Computed values

1. Si(110) with H beyond one per top Si atom, the excess being 1.6 per nm², recoil ejection of H from the surface, kick along the outward normal to the H atom, which has 1 H-Si bond to the surface and is outermost, 1.25 nm² cell at 0 K: r²SCAN+rVV10 on r²SCAN geometries (remark: the same calculation in r2SCAN missed its lab check on differences between elements' cohesive energies) energy to remove a neutral H atom to infinity without relaxation 3.65 eV